First-principles data

Q: What does HSE06 give for the (110) surface plane of CuAu5Sn4 in I4, No. 79 (thickness t = 11.8 Å)?
A: The DOS within ~0.2 eV of EF is 0.285 states/eV per atom.

Task: estimate the HSE06 result for the (100) surface plane of Ti2Ru in I4/mmm, No. 139 (thickness t = 7.6 Å).
Answer: computed bandgap 0.00 eV

Q: What does TASK give for Ni substituting for Cu in CuCNS in P63mc (1 in 8)?
A: The total spin magnetic moment of the cell is 1 μ_B and the maximum local spin moment is 0.760 μ_B.

Q: What does r2SCAN+D3(BJ)-ATM give for Ca3Ag2F8 in P2/m, No. 10?
A: The electron effective mass m* is 0.98 m_0.